Calculated properties

r2SCAN, at 300 K with vibrations run on double perovskite LiBa2ReO6 (space group Fm-3m) finished: volume at 300 K with vibrations by r2SCAN = 13.68 Å³ per atom